Crystal	Space group	Theory	Computed E<sub>gap</sub> [eV]	lab value
SiTe2	I-42d	r2SCAN+rVV10	1.2	-
Mg2Ni9Ga6Al2	R-3m	r2SCAN	0.0	-
rhombohedral dimagnesium silicate	R-3	HSE06	6.0	Mg2SiO4 (forsterite, Pnma): band gap = 8.8 eV
trigonal Ge<sub>2</sub>N<sub>3</sub>H	P-3	HSE06	4.1	-
rutile hafnium(IV) oxide	-	HSE06	5.6	HfO2 (phase not stated): band gap = 6.0 eV
TlIn3Te5	R32	HSE06	1.5	-
K2InHf2O2N3	R-3m	HSE06	2.5	-
cubic cobaltous sulfide	F-43m	HSE06	2.4	-